| Compound | Space group | System | Theory | Remark | Result |
|---|---|---|---|---|---|
| Zr<sub>3</sub>Ta<sub>4</sub>C<sub>7</sub> | P1, triclinic | neutral tantalum-site vacancy (V<sub>Ta</sub>) (site 3 of 4), supercell of 42 atoms | PBEsol | - | density of states within about 0.4 eV of the Fermi energy 0.259 states/eV per atom |
| Fe<sub>2</sub>Pt<sub>3</sub>Ni<sub>3</sub> | Pmmm, orthorhombic | - | r2SCAN | - | density of states within about 0.4 eV of the Fermi energy 0.617 states/eV per atom; near-E<sub>F</sub> spin polarization -58.75 %; largest local spin magnetic moment μ<sub>spin</sub> 3.434 Bohr magnetons |
| Zr<sub>5</sub>TaSi<sub>4</sub> | P4/m, tetragonal | neutral hydrogen at an interstitial site (H<sub>i</sub>), supercell of 30 atoms | r2SCAN | - | density of states within about 0.4 eV of the Fermi energy 0.517 states/eV per atom |
| Sc5Sn2Sb | I4/mcm | - | r²SCAN+SOC | doubtful: the average over energy may be far from the value at the Fermi level itself, and can even change the other way | density of states within about 0.4 eV of the Fermi energy 1.060 states/eV per atom |
| Ba<sub>2</sub>Nb<sub>5</sub>O<sub>9</sub> | P4/mmm, tetragonal | substitutional scandium impurity at the niobium site (Sc<sub>Nb</sub>) (5-fold site), 1/10 substitution | PBEsol | - | density of states within about 0.4 eV of the Fermi energy 0.234 states/eV per atom |
| Ti<sub>4</sub>CrN<sub>5</sub> | R-3m, rhombohedral | - | r²SCAN+rVV10 | - | density of states within about 0.4 eV of the Fermi energy 0.383 states/eV per atom; near-E<sub>F</sub> spin polarization -6.64 %; largest local spin magnetic moment μ<sub>spin</sub> 2.615 Bohr magnetons |
| Ca3Ir2Si4 | C2/m | Ta substituting for Ca (8-fold site), 1 in 9 | AM05 | - | density of states within about 0.4 eV of the Fermi energy 0.434 states/eV per atom |
| bcc vanadium | - | - | r2SCAN | - | density of states within about 0.4 eV of the Fermi energy 1.598 states/eV per atom |